Compound  Symmetry  System  Functional  Remark  Result
baddeleyite-type HfO₂  -  tungsten-silicon pair (W(Hf)–Si(Hf)), net spin 1 μB at charge +1 and 2 μB at charge 0, in a metastable form at charge 0  HSE  such values missed their lab check  Franck–Condon relaxation energy in charge state +1 after a vertical transition from charge state 0 0.96 eV; Huang–Rhys factor for lattice relaxation after the charge-state change 0 → +1, evaluated in charge state +1 19; effective vibrational energy ħΩ of the charge +1 state along the +1/0 configuration coordinate 44 meV; Franck–Condon relaxation energy in charge state 0 after a vertical transition from charge state +1 0.99 eV; Huang–Rhys factor for lattice relaxation after the charge-state change +1 → 0, evaluated in charge state 0 20; effective vibrational energy ħΩ of the charge 0 state along the +1/0 configuration coordinate 42 meV
bare Ru(0001)  -  band of the skeletal bend at Ru bonded to C and 9 Ru (mixed with the skeletal bend at CH2 bonded to C and three Ru; antisymmetric Ru-C stretch of CH2 bonded to C and three Ru; one mode per cell) at the reacting site before the step ZnEt* → Zn* + Et* (earlier: ZnEt2 dissociates at its bond to Et), 1.0 nm² cell  r2SCAN+rVV10  not checked against measurements  absolute IR intensity A per cell (E-field perpendicular to the surface) 0.0 km/mol
3C-GaP  -  vacancy-tellurium pair (V(Ga)–Te(P)), charge -1, spin 1/2, about Cs symmetry, nucleus: Te with 3 Ga at 2.60 to 2.63 Å, part of the defect, 3.59 Å from the atom with the most spin  HSE  -  spin density integrated over the atom's Voronoi cell 0.016 electrons; s contribution to the site's PAW-sphere spin magnetisation 0.002 electrons; site-projected net spin of p character (PAW sphere) 0.009 electrons; integrated d spin density inside the atomic PAW sphere 0.002 electrons
diffusion of the interstitial C along the coincidence interface of C54 TiSi2(001) with bcc Ta(110)  -  matched at 6:15 surface cells, rotated by 10.7°, Ta strained by 1.6% and 0.2%, with a the shortest axis and c the longest  GGA-PBEsol  the same calculation in r2SCAN missed its lab check; an idealized interface; the defect probably lies lower away from the interface  ΔE_seg (reference: same defect in bulk TiSi₂, negative = segregation favored) -3.06 eV
low-cristobalite SiO₂(101) with surface fluorine at an areal density of 4.9 nm⁻²  -  N atom (bonded to 2 C and Si, and to Si of the surface) of intact adsorbed SiMe2(NMe2)2, coverage 0.61 per nm²  r2SCAN+rVV10  -  N–C bond length 1.49 Å; N–Si bond length 1.87 Å; N–Si(surf) bond length 2.04 Å; z − z(top heavy atom of the adsorbate-free surface) 0.6 Å
the reaction CH3C(CH)(O)O* → CH3C(C)(O)O* + H* on Ir(100)  -  -  harmonic transition-state theory on rev-vdW-DF2  this method missed its lab check on barriers  decadic logarithm of the forward rate coefficient in s⁻¹ at 200 °C 6.4; decadic logarithm of the forward rate coefficient in s⁻¹ at 300 °C 7.6; decadic logarithm of the forward rate coefficient in s⁻¹ at 400 °C 8.5; 300 °C reverse rate constant per site at unit coverages, log10(k/s⁻¹) 7.1
β-Ga₂O₃  -  titanium-beryllium pair (Ti(Ga)–Be(Ga)), charge +1, spin 1/2, on the Ga site with 4 O at a mean 1.84 Å and the Ga site with 6 O at a mean 2.00 Å, about Cs symmetry, nucleus: Ga with 4 O at 1.82 to 1.86 Å, 3.24 Å from the atom with the most spin  PBEsol on HSE06 geometries  the isotropic part lacks core polarization  Fermi contact term for ⁶⁹Ga -4.44 MHz; Ga-69 dipolar hyperfine constant A_dip (A∥ = A_iso + 2A_dip) 0.44 MHz
monoclinic ZrO2  P21/c  Ge on Zr's site next to Hf on Zr's site, charge +1, spin 1/2, about C1 symmetry, nucleus: Zr with 7 O at 2.03 to 2.22 Å, 2.22 Å from the atom with the most spin  HSE  the isotropic part is numerically unsure by about 3 MHz; the isotropic part lacks core polarization  zirconium-91 principal hyperfine coupling (smallest in magnitude) 8.09 MHz; intermediate-magnitude principal value of the ⁹¹Zr hyperfine tensor 9.24 MHz; largest-magnitude principal value of the ⁹¹Zr hyperfine tensor 10.2 MHz
cubic Al₃GaP₄  P4̄3m  sodium interstitial, an ordered alloy, in the growth that favours it most, with chemical potentials relative to the elements of -0.5 eV for Na  r2SCAN with HSE06 band edges + a hydrogenic model with r2SCAN's band mass  a lower state may be missing; not checked against measurements  ΔE_f(q = 0) with the Fermi energy at the VBM 2.55 eV
MnCl₂ (bulk)  R-3m  etch reaction MnCl2(s) + H2O(g) → MnCl(OH)(g) + HCl(g)  rev-vdW-DF2//r2SCAN+rVV10  only r2SCAN+rVV10 has a lab check's verdict  overall reaction energy per atom removed 2.67 eV
MgO(100) (clean surface)  -  F atom (bonded to Mo, and to Mg of the surface; one of 4 alike) of intact adsorbed MoF6, coverage 0.71 per nm²  PBEsol ΔSCF on r2SCAN+rVV10 geometries  its lab check passed, but had no case like this; a bond of the surface opens; less sure, as electrons probably drifted into a level that the hole pulls down  binding energy E_b of the fluorine 1s level with respect to the vacuum level of the surface without adsorbates (calibrated to one measured line) 689.87 eV
third saddle point in the aqueous-phase reaction of NH₂O⁻ with the Si-Si bond of SiH₂F-SiH₃ (Si cluster model)  -  3 further explicit waters, etchant at 1 mol/L, associative path; at this point: Si-Si breaks  ωB97M-V/SMD//B3LYP-D4  -  Si-Si Wiberg bond order (bond to the leaving group) 0.37; IAO atomic charge at the Si centre 1.28 e; leaving-silicon IAO charge -0.17 e
uncovered (0001) face of cobalt  -  band of the up-and-down vibration of H bonded to three Co (one mode per cell) at the reacting site after the step aniline → NHPh* + H* (aniline dissociates at a bond to H), 0.8 nm² cell  r2SCAN+rVV10  not checked against measurements; the product may have lower forms  absolute IR intensity A per cell (E-field perpendicular to the surface) 1.9 km/mol
amorphous In-Ga oxide (In:Ga = 1:5)  -  O atom (bonded to 1 In and 2 Ga at 1.81 to 2.08 Å), defect-free, quenched sample 7  HSE06 on r2SCAN geometries  such values missed their lab check; a learned potential made the glass  ¹⁷O QCC (C_Q) 5.90 MHz
cubic ZnSe  F4̄3m  Zn-site Cu at the 30° Se-core Shockley partial, Burgers vector 1/6⟨112⟩, line along ⟨110⟩, glide plane (111), lowest core structure found, one defect per 16.0 Å of line  r²SCAN  this method missed its lab check in Si; only the best place tried, as it's hardly bound or is repelled; the core shifts or is rebuilt, so it depends on the defects' spacing; includes the potential of a charged line, which depends on the cell  defect–dislocation interaction energy at E_F = E_g/2 above the VBM, attraction counted as positive, charge +1 at the core and -1 in bulk -0.13 eV
tetragonal rutile SnO₂  -  gallium-fluorine pair (Ga(Sn)–F(O)), charge +1, spin 1/2, about Cs symmetry, nucleus: O with 1 Ga at 1.97 Å and 2 Sn at 2.09 to 2.10 Å, 2.77 Å from the atom with the most spin, mean of 2 alike  r2SCAN on HSE06 geometries  in a test radical the isotropic part was over 25% off the all-electron value  ¹⁷O isotropic hyperfine coupling constant -6.97 MHz; ¹⁷O anisotropic hfi parameter (A∥ − a)/2 -9.14 MHz
gas-phase ligand exchange via proton transfer RhCl₃ + HN(CH₃)₂ → Rh(N(CH₃)₂)Cl₂ + HCl  -  -  ωB97X-D3(BJ)  a ground state's spin is unsure  Rh–N internuclear separation for the new bond in the first-listed product 1.86 Å; Rh–N Mayer bond order in the first product (new bond) 1.03; Hirshfeld stockholder charge on the first product's rhodium atom 0.41 e
GaN(101̄0) (clean surface)  -  surface N atom (bonded to 3 Ga, and to C of the adsorbate; level with the adsorbate-free surface's top heavy atom; one of 2 alike) beside intact adsorbed hexafluorobutadiene, coverage 1.01 per nm²  PBEsol ΔSCF on r2SCAN+rVV10 geometries  its lab check passed, but had no case like this  binding energy E_b of the nitrogen 1s level with respect to the vacuum level of the surface without adsorbates (calibrated to one measured line) 402.82 eV; N 1s relative binding energy (substrate line set to zero) 0.74 eV
a-Al₂O₃ on a-In₃GaZn₂O₈  -  O atom (bonded to 3 Al at 1.83 to 1.93 Å; 4.7 Å from the defect's centre; 4.0 Å into the amorphous Al2O3 from the interface) at an O vacancy (charge +2; 0.4 Å into the amorphous Al2O3 from the interface) in a stack  PBEsol ΔSCF on HSE06 geometries  atoms' shifts narrowly missed their lab check; one small model of the interface; includes a wider rearrangement of the stack; not converged with the cell's size  O 1s BE shift vs. the same atom without the defect 1.39 eV; O 1s ΔBE, initial-state part (with defect minus without, same atom) 1.40 eV
InGaZnO₄ (amorphous, surface OH: 6.9 nm⁻²)  -  band of the skeletal bend at Al bonded to two Cl and two O (mixed with the In-O stretch of OH bonded to Al and In; one mode per cell) at the reacting site before the step O-H* + O-AlCl2* → (O)2AlCl* + HCl (earlier: AlCl3 monomer binds at O-H and loses Cl as HCl), 1.2 nm² cell  rev-vdW-DF2  such values missed their lab check in r2SCAN+rVV10; one small patch, and a learned potential made the glass; other bonds also changed, which the equation doesn't show; less sure, as it couples to atoms that were held  harmonic frequency 433 cm^-1
Ru2Al3  I4/mmm  antisite disorder, long-range order parameter 0.50, where 1 is ordered and 0 random, begun with parallel moments  GGA-PBEsol  a cell changed shape, which a film might not allow; relaxed without spin  volumetric mass density 6.73 g cm⁻³; volume change relative to the perfect crystal with the same number of lattice sites (uncertainty at least 0.5 percentage points) 3.6 %
SiH₂I₂ adsorbed on the Si-terminated TaSi₂(101̄2) surface precovered with 11.8 Si atoms/nm²  -  1.53 nm² cell  rev-vdW-DF2  this method missed its lab check on clean surfaces; an adsorbed state may be short-lived; it may split as it lands; it binds differently on the clean surface  shift in adsorption energy vs. the clean surface (positive if weaker) 0.46 eV
2H-MoS₂  P6₃/mmc  molybdenum-site titanium, 2H polytype, at the measured lattice, charge 0, atom: Mo with 6 S at 2.39 to 2.40 Å, 3.2 Å from the defect  HSE06 ΔSCF on r2SCAN geometries  such values missed their lab check, which had only other elements  Mo 3d core-level binding energy shift from the defect-free crystal -0.28 eV
amorphous In-Zn oxide (In:Zn = 1:2)  -  O atom (bonded to 2 In and 1 Zn; to 2 In and 2 Zn without the defect; 2.64 Å from the defect) at interstitial H (charge -1; as H on metal; nearest metals Zn at 1.7 Å, In at 2.0 Å, Zn at 2.7 Å, In at 2.8 Å and Zn at 2.9 Å)  r²SCAN  not checked against measurements; a learned potential made the glass; usually not the lowest form at this charge; includes a lasting rearrangement of the glass; without the cell's charged background, about 0.2 eV higher per unit of positive charge; with the core hole its sign may differ  initial-state O 1s core-level binding energy shift relative to the O average in the defect-free film -0.25 eV; initial-state O 1s core-level shift (CLS) from the same atom's binding energy in the pristine structure -0.32 eV